Calculated properties

Compound  Symmetry  Case  Theory  Remark  Result
Pd-Pt-Bi-Sn compound PdPtBiSn  P3m1  superlattice, 1/1 stacking  WC  -  near-Fermi-level density of states (DOS, window half-width ≈ 0.4 eV) 0.465 states/eV per atom
Cs2Ca2Br3Cl3  P-3m1  superlattice, 2/2 stacking  GGA-PBE  -  theoretical band gap 4.29 eV
Ga3AsSb2  P3m1  -  GGA-PBE  doubtful  near-Fermi-level density of states (DOS, window half-width ≈ 0.4 eV) 0.055 states/eV per atom
BiSbSTe2  -  2D slab, bilayer, parallel stacking, Te over Te  r²SCAN+rVV10  doubtful  EA 5.53 eV
cesium cadmium lead bromide Cs2CdPbBr6  Fm-3m  -  GGA-PBEsol  -  mean atomic volume 36.5 Å³/atom
WSeTe  -  2D slab, bilayer, parallel stacking, Se over W  r²SCAN  -  theoretical band gap 0.92 eV
BiSb (bismuth antimonide)  P2/m  superlattice, 3/3 stacking  r²SCAN  -  mean atomic volume 34.3 Å³/atom
ZnCdHg4S2Te4  P3m1  superlattice, 2/2 stacking  GGA-PBE  -  crystallographic density D_x 6.717 g/cm^3; avg. NN distance r_NN 2.704 Å; unit cell dimension a 4.483 Å; c-axis length 44.16 Å; mean nearest-neighbour (NN) distance of cadmium for a coordination number of 4 2.721 Å; mean nearest-neighbour (NN) distance of zinc for a coordination number of 4 2.647 Å
copper rhodium nitride Cu3RhN  Pm-3m  -  GGA-PBE  -  net spin moment 0.08 μ_B/atom
Mg3Zn3S2Se4  Pmn2_1  superlattice, 2/2 stacking  GGA-PBEsol  -  mean atomic volume 23.0 Å³/atom
AgTaO3 (silver tantalate)  R-3c  -  HSE06@PBE  -  theoretical band gap 3.75 eV
Nb-Mo-Ni compound NbMoNi6  P2_1/m  superlattice, 2/2 stacking  GGA-PBE  -  near-Fermi-level density of states (DOS, window half-width ≈ 0.4 eV) 0.783 states/eV per atom